DFT results

Ba$_2$YInAg$_2$S$_2$Se$_4$ (C2/m), [100] axis strained uniaxially by -0.75%
functional: HSE06
conduction-band effective mass: 0.24 m0